[r²SCAN+rVV10] orthorhombic Hf3N2O3 (Cmcm): ΔH_f = -3.00 eV atom⁻¹
[anisotropic Eliashberg theory in r²SCAN] orthorhombic Pr3Sn5 (Cmcm): anisotropic Eliashberg T_c (r2SCAN) = 5.6 K
[DFT-r2SCAN] HfZrSeS5 (Pm): elastic shear modulus = 18 GPa, Young's modulus = 46 GPa
[DFT-r2SCAN] cubic Ca6IrSr2 (Fm-3m): calculated band gap E_g = 0.00 eV